DFT results

crystal; space group; method; remark; enthalpy of formation [eV atom⁻¹]
W3MoS2Se6; Pm; GGA-PBE; doubtful: it includes the strain energy of another functional's geometry; -0.6
Fe2Co3Ni3; P-4m2; SCAN; doubtful: it includes the strain energy of another functional's geometry; -0.1
ordered SnS1.5Se0.5; P3m1; MACE-MPA-0 (machine-learned potential); doubtful: it includes the strain energy of another functional's geometry; -0.4
LaScTa2S8; Cm; r²SCAN; -; -1.5
Mo2TiS6; C2/m; rev-vdW-DF2; -; -1.0
PtTe; P42/mmc; r²SCAN; -; -0.3
In3P2As; P3m1; GGA-PBE; -; -0.2
Zn3SeTe2; C2221; AM05; doubtful: it includes the strain energy of another functional's geometry; -0.5